First-principles data

- AlCo₂CrY₂ [C2/m, monoclinic]: PBEsol (remark: doubtful: the cell and its end members may not have kept one structure) energy of mixing from Y2Cr3Al and Y2Co3Al in the R-3m structure 18.32 meV/atom